Computed values

## CCCH2CC(O)O adsorbed on Ir(100)
RPBE//rev-vdW-DF2 results
remark: the same calculation in rev-vdW-DF2 missed its lab check
formation energy (against CH4(g), H2O(g) and H2(g)): 7.72 eV

## HF-induced splitting of the Si–N bond in a water-solvated silicon nitride cluster (Si(NHSiH₃)(NH₂)₂-NH₂), associative attack at 1 molar etchant, with 3 more water molecules included explicitly
B3LYP-D4/C-PCM results
remark: this method missed its lab check; ωB97M-V's Si-N barriers are far below those from measured etch rates
Gibbs energy rise at 25 °C (between the two points that set ωB97M-V's barrier): 16.0 kJ/mol

## hafnon (HfSiO₄), Cd replacing Si
DD-RSH-CAM results
transition level above valence band (+1/-2): 3.11 eV
transition level below conduction band (+1/-2): 5.79 eV
transition level above valence band (-2/-4): 7.97 eV
transition level below conduction band (-2/-4): 0.93 eV

## amorphous 1:3:2 indium-gallium-zinc oxide, In atom (with a share of the trapped electrons; neighbours O at 2.09, 2.10, 2.22 and 2.26 Å; nearest metal Ga at 2.68 Å; 2.65 Å from the defect) at interstitial H (charge -1; as a hydroxyl; nearest metals Ga at 2.4 Å, Zn at 2.4 Å, In at 2.7 Å, Ga at 3.0 Å and Ga at 3.0 Å)
r²SCAN results
remark: a learned potential made the glass; metals trap two of the electrons, and in HSE06 such forms are almost never as stable as charge +1
gain of s electrons in the atom's sphere (relative to the same atom without the defect): 0.07